Formula & Space group & Case & Method & Remark & Result \\
\hline
B2 ScRu & Pm-3m & - & PBE & - & mean density of states in a window of roughly ±0.2 eV centred on E$_F$ 0.933 states/eV per atom; avg. Fermi velocity v$_F$ 5.163 10⁵ m/s; Drude plasma energy ħω_p averaged over directions 7.326 eV; ⟨ρλ⟩ (orientational average) 6.432 10⁻¹⁶ Ω m² \\
Ti$_2$Ta$_2$Co$_5$Ni & P4mm, #99 & [001] axis strained uniaxially by -1% & PBEsol & - & mean density of states in a window of roughly ±0.2 eV centred on E$_F$ 1.115 states/eV per atom; spin polarization near the Fermi level -3.62 %; maximum spin magnetic moment on a single atom 1.091 μ_B; E(ε) − E(0) 0.344 meV atom⁻¹; uniaxial stress σ (positive in tension) -0.729 GPa \\
MoReC$_2$Te$_2$ & P2/m, #10 & - & PBE & - & mean density of states in a window of roughly ±0.2 eV centred on E$_F$ 0.473 states/eV per atom; shear modulus (VRH average) 67.51 GPa; Young's modulus E in the Hill approximation 175.0 GPa \\
Ni$_6$SiS$_2$ & I4mm, #107 & same cell size and shape as Ni$_6$SiSe$_2$ & PBE & - & mean density of states in a window of roughly ±0.2 eV centred on E$_F$ 0.622 states/eV per atom \\
Sr$_2$ZrRuO$_6$ & I4/m, #87 & - & r²SCAN & - & mean density of states in a window of roughly ±0.2 eV centred on E$_F$ 0.253 states/eV per atom; spin polarization near the Fermi level -100 %; maximum spin magnetic moment on a single atom 1.458 μ_B \\
SiSeI$_2$ & C2/m, #12 & same cell size and shape as SiSeBr$_2$ & rev-vdW-DF2 & - & mean density of states in a window of roughly ±0.2 eV centred on E$_F$ 0.241 states/eV per atom \\
Ge$_2$SiC & P3m1, #156 & external pressure of 1 GPa & LDA & - & mean density of states in a window of roughly ±0.2 eV centred on E$_F$ 0.403 states/eV per atom; avg. Fermi velocity v$_F$ 6.668 10⁵ m/s \\
NiCuAl$_2$ & P4mm, #99 & - & r²SCAN & - & mean density of states in a window of roughly ±0.2 eV centred on E$_F$ 0.305 states/eV per atom; avg. Fermi velocity v$_F$ 6.780 10⁵ m/s \\
TaWCo$_3$Cu & R3m, #160 & - & PBEsol & - & mean density of states in a window of roughly ±0.2 eV centred on E$_F$ 1.285 states/eV per atom \\
TaW$_4$C$_5$ & P-6m2, #187 & +1.5% isotropic strain within the (0001) plane & PBE & - & mean density of states in a window of roughly ±0.2 eV centred on E$_F$ 0.262 states/eV per atom \\
Ag$_2$AuBr$_3$ & P-3m1, #164 & - & PBEsol & doubtful & mean density of states in a window of roughly ±0.2 eV centred on E$_F$ 0.050 states/eV per atom \\
Nb2W5 & C2/m & -1% uniaxial strain along [100] & PBE & - & mean density of states in a window of roughly ±0.2 eV centred on E$_F$ 0.420 states/eV per atom \\
MnFeCo & I4mm, #107 & under +2.25% shear between [100] and [001] & PBEsol & doubtful & mean density of states in a window of roughly ±0.2 eV centred on E$_F$ 1.488 states/eV per atom; avg. Fermi velocity v$_F$ 2.548 10⁵ m/s; spin polarization near the Fermi level -26.37 %; maximum spin magnetic moment on a single atom 1.770 μ_B \\
Fe$_4$Co$_3$Pt & P4/mmm, #123 & - & RPBE & - & mean density of states in a window of roughly ±0.2 eV centred on E$_F$ 0.848 states/eV per atom; spin polarization near the Fermi level -64.85 %; maximum spin magnetic moment on a single atom 2.837 μ_B \\
SrCaHfAlO6 & F-43m & -4.5% biaxial strain in the (001) plane & rVV10 & - & mean density of states in a window of roughly ±0.2 eV centred on E$_F$ 0.430 states/eV per atom; E(ε) − E(0) 59.05 meV atom⁻¹; half-trace of the in-plane stress tensor (compression negative) -17.98 GPa \\
NbMoO$_5$ & Amm2, #38 & -0.75% isotropic strain within the (001) plane & PBE & - & mean density of states in a window of roughly ±0.2 eV centred on E$_F$ 0.313 states/eV per atom; spin polarization near the Fermi level -3.74 % \\